Q: What does PET-OMAD-S (machine-learned potential) give for ZrTiPd (P4/mmm)?
A: The atomic volume is 17.5 Å³ per atom.

Q: What does r²SCAN+SOC give for a neutral In vacancy (site 1 of 3) in In3Al2N3As2 (Cm) (30-atom cell)?
A: The density of states N(E) averaged over approximately EF ± 0.4 eV is 0.226 states/eV per atom.

Q: What does PET-OMAD-S+D3(BJ) (machine-learned potential) give for an isolated sheet of CoAsO4 (C2/m) (2 ML)?
A: The cleaving energy is 0.46 J/m².

Q: What does GGA-PBEsol give for Fe5Co4Ni (P4/m)?
A: The atomic volume is 11.0 Å³ per atom.

Task: estimate the HSE result for Cr replacing Cu (CrCu) in infinite-layer SrCuO2 (P4/mmm) (1 of 8 replaced) (remark: doubtful: it includes the strain energy of another functional's geometry).
Answer: substitutional energy -5.58 eV

Q: What does GGA-PBEsol give for the (100) surface of strontium niobium oxide Sr2NbO4 (I4/mmm) (slab thickness = 4.0 Å)?
A: The density of states N(E) averaged over approximately EF ± 0.2 eV is 0.403 states/eV per atom.

Task: estimate the GGA-PBEsol result for Si replacing Nb (SiNb) in L12 NbRu3 (Pm-3m) (25% Si doping).
Answer: density of states N(E) averaged over approximately EF ± 0.4 eV 1.061 states/eV per atom

Q: What does r²SCAN give for a (010)-oriented Sn2Ge3Se4Te surface (Cm) (slab thickness = 6.1 Å)?
A: The E_surf is 0.32 J/m².

Q: What does r²SCAN give for TiNbTa4Ni2Al16 (Fmm2)?
A: The density of states N(E) averaged over approximately EF ± 0.4 eV is 0.445 states/eV per atom and the enthalpy of mixing ΔH_mix from the Fmmm end members TiTa2NiAl8 and NbTa2NiAl8 is 0.880 meV atom⁻¹.

Task: estimate the r²SCAN result for Ag replacing Si (AgSi) in hexagonal Ti5Si3 (1 of 12 replaced).
Answer: density of states N(E) averaged over approximately EF ± 0.4 eV 0.701 states/eV per atom

Task: estimate the HSE result for a neutral Pt vacancy (VPt) in intermetallic BaPtZn3 (I4mm) (25-atom supercell, elemental reference states) (remark: doubtful: it includes the strain energy of another functional's geometry).
Answer: defect formation enthalpy ΔHf 2.19 eV

Task: estimate the PET-OMat-S (machine-learned potential) result for LaPt2Ge (Pnma).
Answer: B0 114 GPa

Task: estimate the r²SCAN+D3(BJ) result for VSn2S5Se (Cm).
Answer: net spin moment 0.11 μ_B/atom

Task: estimate the GGA-PBEsol result for intermetallic La3RhAl3Sn2 (P-62m).
Answer: elastic stiffness coefficient c33 141.4 GPa, elastic stiffness coefficient c44 69.54 GPa, polycrystalline Poisson's ratio ν (Hill average) 0.247, speed of sound (longitudinal, polycrystalline) 4.575 km s⁻¹, transverse elastic wave velocity in the polycrystal 2.652 km s⁻¹ and Debye temperature from elastic wave velocities 304.3 K

Q: What does SevenNet-0 (machine-learned potential) give for intermetallic Ru4CuAl5 (P4/m)?
A: The elastic stiffness coefficient c44 is 58.37 GPa, the polycrystalline Poisson's ratio ν (Hill average) is 0.354, the speed of sound (longitudinal, polycrystalline) is 5.562 km s⁻¹, the transverse elastic wave velocity in the polycrystal is 2.643 km s⁻¹ and the Debye temperature from elastic wave velocities is 373.0 K.

Task: estimate the GGA-PBEsol result for a (100)-oriented intermetallic BaPtIn3 surface (I4mm) (slab thickness = 4.8 Å).
Answer: E_surf 0.77 J/m²

Task: estimate the rMS-RPBEl result for intermetallic Cu2RhAl3 (P4/mmm).
Answer: density of states N(E) averaged over approximately EF ± 0.4 eV 0.320 states/eV per atom

Task: estimate the BEEF-vdW result for intermetallic Cu7Au (P-6m2) (remark: doubtful: it includes the strain energy of another functional's geometry).
Answer: formation energy 0.03 eV atom⁻¹

Task: estimate the r²SCAN+rVV10 result for an isolated sheet of palladium copper bromide PdCuBr6 (C2/m) (1 ML).
Answer: net spin moment 0.12 μ_B/atom

Q: What does PBEsol+SOC give for the (10-10) surface of FeIrGa (P-62m) (4.1 Å film)?
A: The density of states N(E) averaged over approximately EF ± 0.2 eV is 1.056 states/eV per atom, the maximum local spin moment is 2.745 Bohr magnetons and the largest single-atom μ_orb (magnitude) is 0.126 Bohr magnetons.

Q: What does HISS give for the barium calcium bismuth oxide Ba2CaBiO6 (R-3)?
A: The density of states N(E) averaged over approximately EF ± 0.2 eV is 0.678 states/eV per atom.

Q: What does GGA-PBEsol give for the cerium iridium aluminum hydride CeIrAlH2 (P63/mmc)?
A: The lattice parameter a is 4.362 Å and the cell length c is 7.940 Å.

Q: What does GGA-PBEsol give for a neutral Au vacancy (VAu) in intermetallic Y2AuZn (P4/mmm) (32-atom simulation cell)?
A: The density of states N(E) averaged over approximately EF ± 0.4 eV is 0.770 states/eV per atom.

Task: estimate the r²SCAN+rVV10 result for an isolated sheet of zirconium tin sulfide ZrSnS4 (P21/m) (1 ML) (remark: doubtful: it includes the strain energy of another functional's geometry).
Answer: formation energy -1.13 eV atom⁻¹

Q: What does SevenNet-l3i5 (machine-learned potential) give for a neutral F interstitial (F_i) in InAlPAs (I212121) (32-atom supercell, elemental reference states)?
A: The defect formation enthalpy ΔHf is -2.53 eV.

Task: estimate the r²SCAN+D3(BJ) result for As substituting for S (site 6 of 8) in Ta2WMoS8 (P3m1) (1 in 32).
Answer: density of states N(E) averaged over approximately EF ± 0.4 eV 0.402 states/eV per atom

Task: estimate the vdW-DF-cx result for Zr replacing Hf (ZrHf) in hafnium cobalt germanide Hf4Co7Ge6 (Im-3m) (1 of 8 replaced) (remark: doubtful: it includes the strain energy of another functional's geometry).
Answer: substitutional energy -0.11 eV

Q: What does r²SCAN give for a (101)-oriented intermetallic Fe2PtPdNi2 surface (P4/mmm) (slab thickness = 5.1 Å)?
A: The vacuum work function is 4.46 eV.

Task: estimate the r²SCAN+rVV10 result for C substituting for O (2-fold site) in CuSiO3 (Pmma) (1 in 24) (remark: not the ground state).
Answer: M_tot per cell 10 Bohr magnetons and maximum local spin moment 0.899 Bohr magnetons

Q: What does HISS give for the (001) surface of rubidium silver sulfide RbAgS3 (C2/c) (slab thickness = 7.0 Å)?
A: The VBM depth below vacuum is 5.24 eV.

Task: estimate the r²SCAN result for a neutral Zr vacancy (site 2 of 3) in Zr10Ga6C (P-31m) (34-atom cell).
Answer: density of states N(E) averaged over approximately EF ± 0.4 eV 0.763 states/eV per atom

Q: What does r²SCAN give for a neutral H interstitial (H_i) in Ga5AlAs5Sb (Cm) (36-atom simulation cell)?
A: The largest host-atom relaxation distance is 0.505 Å.